Calculated properties

formula	symmetry	system	theory	remark	result
gas-phase reaction SbH2(OEt) → SbH2(OH) + C2H4	-	-	PBE0-D3(BJ)	not checked against measurements	reaction enthalpy at 298 K 75.1 kJ/mol; entropy change of the reaction at 298 K and 1 bar 156 J/(mol K)
4H-SiC	P63mc	Sn on C's site, 4H polytype, hexagonal (h) C site, charge +2	r2SCAN	rough, as its electronic state depends on the k-points	Sn self-force constant along the softest principal axis 13.0 eV/Å²; intermediate principal on-site spring constant k_mid of tin 22.8 eV/Å²; Sn self-force constant along the stiffest principal axis 26.4 eV/Å²
the gas-phase dissociation HfOF → HfF + O	-	-	CCSD(T)//ωB97X-D3(BJ)	not checked against measurements	bond dissociation energy at 0 K 7.21 eV
gas-phase DEA reaction CBr₃ + e⁻ → CBr₂⁻ + Br	-	-	CCSD(T)//ωB97X-D3(BJ)	not checked against measurements	thermochemical threshold at 0 K 0.30 eV
wurtzite Al₀.₆₇Sc₀.₃₃N containing 16.7 at.% lutetium relative to total cations	-	unstressed, one Al₂₄Sc₁₆Lu₈N₄₈ SQS, uniform polarity inversion across the flat-layer hexagonal state	r2SCAN	the same calculation in r2SCAN+rVV10 missed its lab check; real films switch at far lower fields	Ec (intrinsic, max. path slope, forward) 10.1 MV/cm; theoretical intrinsic coercivity from the steepest slope of the polarization-reversal path, backward 10.3 MV/cm
bare Ru(0001)	-	F atom (bonded to S, and to Ru of the surface; one of 2 alike) of intact adsorbed SF4, coverage 0.99 per nm²	r²SCAN on r²SCAN+rVV10 geometries	at best metastable, as a reacted form is lower	F Bader charge (ground state) -0.60 e; F Bader charge (core-hole state, incl. hole charge) -0.02 e; core-hole-induced increase in the adsorbate's Bader electron count (overestimates CT) 0.61
hydroxylated wurtzite ZnO(10-10), with 3.0 terminal OH, 3.0 bridging OH and 3.0 H2O per nm²	-	reaction O-H* + TiCl4 → O-TiCl3* + HCl (first ligand exchange), A = 1.34 nm² per surface cell	rev-vdW-DF2//r²SCAN+rVV10	not checked against measurements; other bonds change too	binding energy before reaction (negative if bound) -1.17 eV; reaction energy with both reactants and products at infinite separation -0.64 eV; energy change from separated reactants to products still adsorbed on the surface -1.04 eV; ΔE_des of the gaseous product 0.40 eV
aqueous-phase scission of the gallium–phosphorus bond in Ga(OH)₂(H₂O)-PH₂ (a molecular model for GaP) by the OH⁻ ion	-	no further explicit waters, etchant at 1 mol/L, an alternative to the lowest path found, hydrolysis	DLPNO-CCSD(T)/CBS//B3LYP-D4 plus ωB97M-V/SMD solvation	this method missed its lab check; the metal has fewer neighbors than in many solids, so may react far more easily than its film; the metal may hold too few waters; with so few waters the separated reactants lie too high, so the etchant seems too reactive; ωB97M-V's barriers on metals are below measured ones	overall free-energy barrier ΔG‡ (25 °C, largest climb from the reactants or any earlier minimum) 125.6 kJ/mol
gaseous BMe(NMe2)	-	name: (dimethylamido)(methyl)boron	binary-encounter-Bethe (BEB) theory on Hartree-Fock orbitals with an ωB97M-V threshold	not checked against measurements	total electron-impact ionization cross section at 50 eV 12.0 Å²; total electron-impact ionization cross section at 70 eV 12.7 Å²; total electron-impact ionization cross section at 100 eV 12.3 Å²; total electron-impact ionization cross section at 200 eV 9.69 Å²; total electron-impact ionization cross section at 500 eV 5.66 Å²; total electron-impact ionization cross section at 1000 eV 3.42 Å²
V + Pb system (two neutral atoms in free space)	-	lowest state found, referenced to the free atoms	scalar-relativistic Hartree-Fock	not checked against measurements	interatomic potential energy U(r) at r = 0.7 Å 783.7 eV; interatomic potential energy U(r) at r = 0.8 Å 471.5 eV; interatomic potential energy U(r) at r = 0.9 Å 298.6 eV
a shorted capacitor of tetragonal (P4mm) PbTiO3 (001) between Co-ended CoAl(001) electrodes	-	17 cation planes thick, ending in TiO2, CsCl-type CoAl strained to fit the film, abrupt single-domain model	LDA on r²SCAN+rVV10 geometries	not checked against measurements; carriers spilled into the film in r2SCAN+rVV10, so barriers and fields reflect a pinned band edge, not the interface	out-of-plane electric field in the film (negative when opposite to the polarization) -2.9 MV/cm
adsorbed Co cluster of size n = 4 on Pt(111)	-	lowest-energy isomer identified, without surface reaction	r²SCAN+rVV10	this method missed its lab check; the program warned about an electronic state	cohesive energy per atom of the adsorbed cluster, including its bonding to the surface, vs. free atoms (positive = bound) 4.35 eV; energy required to break up into separate 2- and 2-atom clusters on the surface 0.77 eV
substitution equilibrium [V(H₂O)₆]³⁺ + F⁻ ⇄ [VF(H₂O)₅]²⁺ + H₂O in aqueous medium	-	-	r²SCAN-D4/SMD//B3LYP-D4 with no outer waters	the same calculation in ωB97M-V/SMD missed its lab check; the method's mean absolute error on like measurements is 8.8 log units	log stability constant (log₁₀ K) at 25 °C 28.1
the gas-phase dissociation MoH(CO) → MoH + CO	-	-	r²SCAN-D4//ωB97X-D3(BJ)	not checked against measurements	bond dissociation energy at 0 K 1.04 eV
C	No. 227	Hf substitutional, charge-neutral	PBEsol (partly with r²SCAN force constants) + T-matrix and Boltzmann transport	the same calculation in r2SCAN missed its lab check; from a small supercell, whose images affect the defect strongly	300 K lattice thermal conductivity at a defect density of 1E17 cm-3 2270 W/m-K; lattice thermal conductivity κL (300 K, 1e18 defects/cm³) 2050 W/m-K; 300 K lattice thermal conductivity at a defect density of 1E19 cm-3 1260 W/m-K; phononic thermal conductivity at 300 K with 1 × 10²⁰ defects per cubic centimeter 354 W/m-K
CoCp2 adsorbed on Mo(110), with half a layer of O in threefold hollows (2×1)	-	non-dissociative adsorption, θ = 0.89 nm⁻²	r²SCAN+rVV10	-	surface deformation energy 0.03 eV; E_def(adsorbate) 0.13 eV; ΔE_int of the deformed adsorbate and slab -1.52 eV; nonlocal correlation contribution to the adsorption energy (dispersion) -0.56 eV